Simulation summary

When LiNiVF₆ (space group P4₂nm, No. 102) (element: Li) is calculated with r²SCAN+U, the E_hull after complete Li extraction is 31 meV per atom. We ran DFT-r2SCAN on LiCaFeF6 (space group P42nm) (element: Li) and found that its E_hull after complete Li extraction is 41 meV per atom. When Li₂Co₂(PO₄)(P₂O₇) (space group P1, No. 1) (element: Li) is calculated with DFT-r2SCAN, the E_hull after complete Li extraction is 58 meV per atom. We ran r²SCAN+U on LiNi₄O₄F (space group P4/nmm, No. 129) (element: Li) and found that its E_hull after complete Li extraction is 240 meV per atom. We ran DFT-r2SCAN on Li₂Ni₃F₁₂ (space group P2, No. 3) (element: Li) and found that its E_hull after complete Li extraction is 51 meV per atom. When Li₂V(PO₄)F₂ (space group P1, No. 1) (element: Li) is calculated with r²SCAN+U, the E_hull after complete Li extraction is 86 meV per atom. When LiMn₂O₂(AsO₄) (space group P1̄, No. 2) (element: Li) is calculated with r²SCAN+U, the E_hull after complete Li extraction is 49 meV per atom.